Simulation summary

K3UV2Se6 (#12) by r2SCAN+rVV10 → volume 25.3 Å³ per atom
Rh2SeSCl2 (#8) by r2SCAN+rVV10 → hole density of states mass 2.8 m_e, effective density of valence states at 300 K 1.2e+20 per cm³, distance to the next valence band 0.34 eV
MoCrRuPt (#47) by DFT (r2SCAN) → states at the Fermi level per eV per atom of its element (Mo 4d) 0.78, states at the Fermi level per eV per atom of its element (Cr 3d) 0.82, states at the Fermi level per eV per atom of its element (Ru 4d) 0.71, states at the Fermi level per eV per atom of its element (Pt 5d) 0.22
MgTi5Rh6 (#71) by DFT (r2SCAN) → field gradient Vzz (Mg) -0.29 ×10²¹ V/m², field gradient's asymmetry (Mg) 0.14, quadrupole coupling size (Mg) 1.42 MHz, highest NQR line (Mg) 0.423 MHz
Ba2Au6InGa (#12) by DFT (r2SCAN) → nearest neighbours (Au–Ga) 2.56 Å, nearest neighbours (Au–In) 2.72 Å, nearest neighbours (Ba–Au) 3.49 Å
Y4CuTeSe2 (#10) by r2SCAN+rVV10 → bulk modulus 72 GPa
AlSi2Te6 (C2/c) by r2SCAN+rVV10 → plasma frequency 1.54 eV, rms Fermi velocity 3.31 ×10⁵ m/s, resistivity times mean free path 71.8 ×10⁻¹⁶ Ω m², lowest plasma frequency 0.49 eV, highest plasma frequency 2.54 eV, resistivity times mean free path along best axis 27.2 ×10⁻¹⁶ Ω m²
CaWN3 (C2/m) by hybrid DFT (HSE06) → calculated least direct gap 2.45 eV, calculated band gap with spin-orbit coupling 2.36 eV, calculated least direct gap with spin-orbit coupling 2.46 eV